{"compound": "MoCoNi₂Si₅", "space_group": "No. 119", "system": "neutral Ni antisite on the Co site, 45-site supercell, all Δμ = 0 relative to the elemental phases", "method": "AM05", "remark": "doubtful: it includes the strain energy of another functional's geometry", "ΔEf [eV]": 0.33}
{"compound": "Cu₆Pd₂Sn₃", "space_group": "No. 12", "method": "PET-OMat-S (machine-learned potential)", "shear sound speed (polycrystalline) [km s⁻¹]": 1.527, "Debye temperature from elastic constants [K]": 207.4}
{"compound": "Cd₃Hg₂S₃Se₂", "space_group": "No. 5", "method": "r2SCAN+rVV10", "computed minimum direct band gap [eV]": 0.582}
{"compound": "Co₈LiZn₃Ge₄", "space_group": "No. 139", "method": "PET-OMat-S (machine-learned potential)", "V/N [Å3/atom]": 11.9}
{"compound": "Sc₆CrTe₂", "space_group": "No. 189", "system": "S-for-Te substitution, 1 in every 6 substituted", "method": "PET-OMAD-S (machine-learned potential)", "substitutional energy [eV]": -0.61}
{"compound": "MnFe4Ni", "space_group": "Amm2", "system": "(010) surface, 7.1 Å film", "method": "MEAM (force field)", "surface energy γ [J/m²]": 2.25}
{"compound": "In₃Al₂As₅", "space_group": "No. 12", "system": "neutral In antisite on the Al site, supercell of 30 atoms", "method": "DFT (r2SCAN)", "density of states within about 0.4 eV of the Fermi energy [states/eV per atom]": 0.436}
{"compound": "ZrTiVSe6", "space_group": "Cm", "method": "rVV10", "mixing energy relative to Ti₂VSe₆ and Zr₂VSe₆ in the C2/m structure [meV per atom]": 7.031, "Hill-averaged Poisson ratio": 0.356}